avogadrite (KBF4) [Pnma], (100) surface, 4.3 Å film | rev-vdW-DF2 (remark: doubtful: it includes the strain energy of another functional's geometry) | surface energy σ 0.2 J m-2